{"formula": "two-atom system of uncharged Sc and Re in free space", "case": "lowest state found, head-on (180° c.m. scattering), c.m. energies", "xc": "scalar-relativistic CCSD(T)", "remark": "not checked against measurements; lacks spin-orbit coupling, which matters here", "distance of closest approach at 10 eV [Å]": 1.476, "distance of closest approach at 30 eV [Å]": 1.290, "distance of closest approach at 100 eV [Å]": 1.055}
{"formula": "bilayer 3R-WS2 with stacking sequence AbA-BcB from bottom to top", "case": "biaxially strained by -1%, stacking written from the bottom layer up, anion sites capitalized", "xc": "rev-vdW-DF2", "remark": "not checked against measurements", "valence band edge referenced to the upper vacuum level [eV]": -5.661, "E_CBM w.r.t. the vacuum above the top surface [eV]": -4.184}